crystal, space group, theory, bulk modulus K [GPa]
Mg-Rh-Ga compound Mg3Rh3Ga, I4mm, r²SCAN, 102
Li-Th-Cu compound LiThCu4, F-43m, r²SCAN, 102
CaZn2P2, P-3m1, r²SCAN, 74
zirconium tin carbide MAX phase, -, r2SCAN+rVV10, 141